Computed values

The (010) surface of Nb11Mo [Cmmm] (6.9 Å film) was studied in r²SCAN, where its average nearest-neighbor distance ⟨dNN⟩ equals 2.788 Å, its film thickness measured between the outermost atomic centers equals 4.591 Å and its min. internuclear distance equals 2.760 Å. Within r²SCAN, the (10-10) surface of Zr3Co2PtAl3 [P-62m] (12.0 Å film) is found to have an average nearest-neighbor distance ⟨dNN⟩ of 2.545 Å, a film thickness measured between the outermost atomic centers of 10.61 Å and a min. internuclear distance of 2.461 Å. Within r2SCAN+D3(BJ), a 2D slab of ordered Zr0.25Ti0.75Te2 [R-3m] (1L nanosheet) is found to have an average nearest-neighbor distance ⟨dNN⟩ of 2.790 Å, a geometric thickness (center to center of the outermost atoms) of 3.487 Å and a lattice parameter along the a axis of 7.649 Å. The (11-20) face of vanadium palladium sulfide (VPdS2) [P-6m2] (thickness t = 6.1 Å) was studied in r²SCAN, where its average nearest-neighbor distance ⟨dNN⟩ equals 2.260 Å, its film thickness measured between the outermost atomic centers equals 4.883 Å and its min. internuclear distance equals 2.216 Å. The (100) face of intermetallic NbW [P4/nmm] (thickness t = 11.3 Å) was studied in r²SCAN, where its average nearest-neighbor distance ⟨dNN⟩ equals 2.722 Å, its film thickness measured between the outermost atomic centers equals 9.170 Å and its min. internuclear distance equals 2.664 Å. Within r²SCAN, the (0001) face of intermetallic Pt3Ag2 [R-3m] (thickness t = 11.7 Å) is found to have an average nearest-neighbor distance ⟨dNN⟩ of 2.782 Å, a film thickness measured between the outermost atomic centers of 9.499 Å and a min. internuclear distance of 2.782 Å. Within HSE06+D3, a 2D slab of barium bismuth oxide (BaBi2O4) [R-3m] (2L) is found to have an average nearest-neighbor distance ⟨dNN⟩ of 2.187 Å, a geometric thickness (center to center of the outermost atoms) of 17.02 Å and an average spacing between neighboring layers of 10.38 Å. The (10-11) face of potassium ruthenium oxide (KRuO3) [R-3m] (thickness t = 13.4 Å) was studied in r²SCAN, where its average nearest-neighbor distance ⟨dNN⟩ equals 2.070 Å, its film thickness measured between the outermost atomic centers equals 13.41 Å and its min. internuclear distance equals 1.725 Å.